Calculated properties

A slab model of the (110) surface of GaV2 (t ≈ 11 Å, outermost Ga atoms replaced with Sn) was studied in LDA (remark: doubtful), where its workfunction equals 4.8 eV.
Within r2SCAN, a slab model of the (100) surface of PtIr2Fe (t ≈ 8 Å, outermost Fe atoms replaced with Co) is found to have a workfunction of 5.3 eV.
Within r2SCAN, a slab model of the (001) surface of PtCo2 (t ≈ 11 Å, outermost Co atoms replaced with Fe) is found to have a workfunction of 4.9 eV.
Within vdW-DF-C09, the (100) surface of CaHfIr (space group P4/nmm) (9.0 Å film) is found to have a workfunction of 2.6 eV.
The (10-10) face of GaMg2 (space group P-62m) (20.1-Å-thick slab) was studied in r2SCAN, where its workfunction equals 3.9 eV.
Within PBEsol, the (100) face of Au4Pd3Y (space group Immm) (5.9-Å-thick slab) is found to have a workfunction of 4.7 eV.
The (001) surface of NiCu2Sn4 (space group C2/m) (10.3 Å film) was studied in LDA, where its workfunction equals 4.6 eV.
The (010) face of PdRu3Zr2Si3 (space group Amm2) (21.7-Å-thick slab) was studied in HSE06, where its workfunction equals 3.7 eV.
The (100) face of RuSrGe3 (space group I4mm) (11.1-Å-thick slab) was studied in vdW-DF-cx, where its workfunction equals 3.6 eV.
The (100) face of CoBaSi (space group P4/nmm) (7.8-Å-thick slab) was studied in GAM, where its workfunction equals 2.9 eV.
Within HSE06, the (311) face of In2Rh (space group Fm-3m) (11.4-Å-thick slab) is found to have a workfunction of 4.0 eV.
Within WC, the (001) face of Au9Mg2 (space group C2/m) (18.7-Å-thick slab) is found to have a workfunction of 4.8 eV.
The (001) face of Mg2Si (space group Pnma) (12.0-Å-thick slab) was studied in EV93, where its workfunction equals 3.3 eV.
The (11-20) face of CuGeAsS (space group R3m) (5.7-Å-thick slab) was studied in r2SCAN, where its workfunction equals 5.3 eV.
Within HISS+SOC, the (110) face of Cu2PdPt (space group Fm-3m) (4.2-Å-thick slab) is found to have a workfunction of 5.2 eV.
The (11-20) face of Al4NiYGe2 (space group R-3m) (10.2-Å-thick slab) was studied in HSE06, where its workfunction equals 4.1 eV.
Within r2SCAN, a slab model of the (010) surface of PdNb3 (~9 Å slab cut parallel to {110} of the cubic parent structure, with V occupying the outermost Nb sites) (remark: doubtful) is found to have a workfunction of 4.0 eV.
Within PBEsol, the (110) surface of HfTi2Sb (space group Cmcm) (7.6 Å film) is found to have a workfunction of 3.7 eV.
Within HISS, the (100) surface of CuZn2Al (space group Pmmn) (4.3 Å film) (remark: doubtful) is found to have a workfunction of 4.5 eV.
Within BEEF-vdW, the (0001) face of Sn3Cu2 (space group R-3c) (10.5-Å-thick slab) is found to have a workfunction of 4.4 eV.
The (100) face of IrZrBa (space group P4/nmm) (9.3-Å-thick slab) was studied in PBEsol, where its workfunction equals 2.8 eV.
The (100) surface of HfPd2Au6 (space group C2/m) (11.7 Å film) was studied in TM, where its workfunction equals 4.6 eV.
The (11-20) face of NbCrCN (space group R3m) (7.6-Å-thick slab) was studied in HSE12s (remark: doubtful), where its workfunction equals 3.6 eV.
The (110) face of Au4Y (space group C2/m) (10.6-Å-thick slab) was studied in rMS-RPBEl, where its workfunction equals 4.6 eV.
Within PBEsol, the (11-20) face of GaAuZr4N2 (space group P-6m2) (6.5-Å-thick slab) is found to have a workfunction of 3.2 eV.
Within HSE06, the (001) face of perovskite NbCaO3 (8.2-Å-thick slab) is found to have a workfunction of 2.6 eV.
A slab model of the (10-10) surface of BiSrK (t ≈ 10 Å, outermost Bi atoms replaced with Sb) was studied in PBEsol, where its workfunction equals 3.5 eV.
The (110) face of RuY2Ca (space group P4/mmm) (9.6-Å-thick slab) was studied in r2SCAN, where its workfunction equals 3.1 eV.
The (110) face of SnWS3Se (space group Imm2) (15.3-Å-thick slab) was studied in mBEEF, where its workfunction equals 5.8 eV.
Within PBEsol, the (001) face of Ru4YP2 (space group P42/mnm) (7.5-Å-thick slab) is found to have a workfunction of 4.3 eV.
Within vdW-DF-cx, a slab model of the (100) surface of ZnLaAs2 (about 8 Å thick, orientation given in the ordered crystal's axes, with cadmium in place of the outermost zinc) is found to have a workfunction of 4.1 eV.
The (010) face of PtNbGe (space group Pnma) (9.8-Å-thick slab) was studied in r2SCAN, where its workfunction equals 4.6 eV.